DFT results

When wurtzite zinc selenide [P63mc] is calculated with PBE+D3(BJ), the unit-cell edge length a is 3.993 angstrom, the unit-cell parameter c is 6.571 angstrom, the crystallographic density D_x is 5.283 g/cm^3, the average nearest-neighbor distance ⟨d_NN⟩ is 2.451 angstrom and the shortest Zn nearest-neighbor distance is 2.451 angstrom. Experimentally, it has a = 4, c = 6.54 Å (hexagonal) and a density of 5.26 g/cm³ (wurtzite, 300 K).